DFT results

Within DFT (r2SCAN), a neutral Si interstitial in Ge2Si3 (Imma) (50-atom cell, Ge-rich) (remark: doubtful) is found to have a defect formation energy of 4.43 eV.
The Va(Zr)[0] defect in trigonal Sn₂ZrSe₆ (#164) (36 atoms per supercell, pure elements as reference) was studied in r2SCAN+rVV10, where its defect formation energy equals 7.34 eV.